First-principles data

crystal; system; theory; remark; result
bare (0001) face of ruthenium; "reaction Ru(dmbd)(CO)3 → Ru(dmbd)(CO)2* + CO* (Ru(dmbd)(CO)3 = tricarbonyl(2,3-dimethylbutadiene)ruthenium) at a full inhibitor layer of acetylacetone (enol) (bound by Hacac → C5H7O2* + ½ H2; 2.5 per nm²), supercell area of 1.57 nm²"; rev-vdW-DF2//r2SCAN+rVV10; "not checked against measurements; the inhibitors move aside, over an unknown barrier"; ΔE_r for forming the adsorbed products from the non-interacting reactants -0.95 eV
reaction CH3CH2C(O)CCCHCHCH* + O* → CH3CH2C(O)CCCHCHC* + OH* on the Mo(321) surface; -; r2SCAN+rVV10//rev-vdW-DF2; not checked against measurements; reaction energy for separately adsorbed reactants and products 0.24 eV
the reaction CH2N* → CH2* + N* on Rh(111); -; optB88-vdW//rev-vdW-DF2; not checked against measurements; reaction energy for separately adsorbed reactants and products 0.10 eV
reaction AlH2(Cp)* → AlH(Cp)* + H* on Al-terminated RuAl(100); -; r2SCAN+rVV10//rev-vdW-DF2; this method puts whole depositions too far uphill; reaction energy for separately adsorbed reactants and products 0.93 eV
model SiOCH: methylated a-SiO2, 2.8 Si-CH3 nm⁻², 1.4 OH nm⁻²; reaction O-H* + SiMe2(C2H4CF3)(NMe2) → O-SiMe2(C2H4CF3)* + HNMe2 (SiMe2(C2H4CF3)(NMe2) = (dimethylamino)dimethyl(3,3,3-trifluoropropyl)silane), supercell area of 1.45 nm²; rev-vdW-DF2//r2SCAN+rVV10; "not checked against measurements; one patch of a glass that a learned potential made; the slab may have a lower form"; "ΔE_r for forming the adsorbed products from the non-interacting reactants -1.44 eV; ΔE_rxn (separated reactants → separated products) -1.11 eV; reaction energy for desorption of the gaseous product 0.33 eV"
otherwise bare Si(001)-(2×1) strained −1.5% in plane; "reaction SiH2Cl* → SiH2* + Cl* (decomposition of an adsorbed fragment; the group's Cl moves to a surface Si atom that is three or more bonds from its site, and its Si atom bonds to a surface Si atom that is two bonds from its site) at the two atoms of one dimer (Si-SiH2Cl and Si-Cl), surface supercell of 2.29 nm²"; HSE06-D3(BJ)//r2SCAN+rVV10; not checked against measurements; reaction energy for forming the product at the most favourable site found -0.82 eV
reaction IrO(EtCp)* → Ir(EtCp)* + O* on Ir(211); -; RPBE//rev-vdW-DF2; this method puts whole depositions too far uphill; reaction energy for separately adsorbed reactants and products -1.01 eV
bare (111) face of copper; "reaction C5H4N* + H2O → pyridine + OH* at a full inhibitor layer of pyridine (bound by pyridine → C5H4N* + ½ H2; 4.7 per nm²), supercell area of 1.48 nm²"; r2SCAN+rVV10; this method missed its lab check on layers' densities and losses; "ΔE_r for forming the adsorbed products from the non-interacting reactants -0.53 eV; ΔE_rxn (separated reactants → separated products) 0.17 eV; reaction energy for desorption of the gaseous product 0.69 eV"
loss of one Cl atom from adsorbed SiCl2 to the surface, forming SiCl* and Cl*, on Si-terminated MoSi2(112) in the tetragonal phase; -; rev-vdW-DF2; "not checked against measurements; the surface itself rearranges"; reaction energy for separately adsorbed reactants and products -0.26 eV